Simulation summary

crystal & symmetry & case & method & remark & result \\
\hline
polar orthorhombic ZrO₂ (space group 29) with cation-site Y at 6.25% and compensating O vacancies on 1.56% of the O sublattice & - & lattice-matched to the polar phase's (001) plane under 0% biaxial strain, own minimum-energy orientation, cation disorder from a single Zr₃₀Y₂O₆₃ SQS & HSE06 on r²SCAN+rVV10 geometries & not checked against measurements & computed bandgap energy (counting any defect levels) 4.8 eV \\
CH₃NC(CH₃)NCH₂ on Ni/Si-terminated NiSi(111) & - & - & detailed balance with unit sticking on r²SCAN+rVV10//rev-vdW-DF2 & the same calculation in rev-vdW-DF2 missed its lab check on binding energies & desorption rate constant at 200 °C, log10(k/s⁻¹) -17.9; desorption rate constant at 300 °C, log10(k/s⁻¹) -11.3; desorption rate constant at 400 °C, log10(k/s⁻¹) -6.7 \\
amorphous InGaZnO4 (cooled at 270 K/ps) & - & O atom (bonded to 2 In and 2 Ga at 1.86 to 2.50 Å), defect-free, quenched sample 2 & r2SCAN & such values missed their lab check; a learned potential made the glass & ¹⁷O quadrupolar coupling constant C_Q 3.63 MHz; quadrupole asymmetry parameter η 0.88 \\
gas-phase reaction SiF3(NHEt) → SiHF3 + HN=CHMe & - & - & r²SCAN-D4//PBE0-D3(BJ) & not checked against measurements & one-step enthalpic barrier at 298 K 286.0 kJ/mol \\
BP & F-43m & perfect screw dislocation, Burgers vector 1/2⟨110⟩, line along ⟨110⟩, core structure: shuffle set, in the middle of a six-membered ring, dipole array with cores 16 Å apart & dielectric-dependent r²SCAN hybrid on r²SCAN geometries & the same calculation in r2SCAN missed its lab check; the lowest core is split in two, so its energy depends on the cell & ΔE_core per unit dislocation length, referenced to the core configuration most stable in r2SCAN 0.391 eV/Å \\
surface reaction AlH(CH₃)₂Cl(ads) + TaCl₄(ads) → Ta(CH₃)Cl₄(ads) + AlH(CH₃)Cl(ads) on Al-terminated Al₃Ta(110) & - & - & harmonic transition-state theory on RPBE//rev-vdW-DF2 & the saddle is only one stage's, and another may be higher; the barrier may be too low, as DFT didn't follow the whole path; DFT didn't follow the whole path & log10 of the reverse reaction rate per site in s⁻¹ at unit coverages and 300 °C -4.0 \\
polar orthorhombic ZrO₂ (space group 29) with cation-site Gd at 12.5% and compensating O vacancies on 3.12% of the O sublattice & - & (111) film, +2% biaxial strain, Zr₂₈Gd₄O₆₂ SQS cell, single domain, axis 1 = long axis, axis 3 ∥ P (fluorite reference) & PBEsol & not checked against measurements; the polar phase is strongly distorted; a more distorted form of the stress-free polar phase is lower; functionals disagree widely & piezoelectric stress coefficient e33 -0.70 C m⁻² \\
monoclinic HfO₂ & P2₁/c & Mn_Hf center, total spin moment of 5 μB in the +2 charge state and 4 μB in the +1 charge state & HISS & the spin is unsure & mass-weighted lattice relaxation ΔQ between the +2 and +1 charge states 3.54 amu^½ Å; maximum displacement of any atom between the q = +2 and q = +1 geometries 0.18 Å \\